DFT results

Task: estimate the RPBE+D3 result for 2H-aluminium nitride.
Answer: softest optical mode frequency at q = 0 (negative if unstable) 234.8 cm-1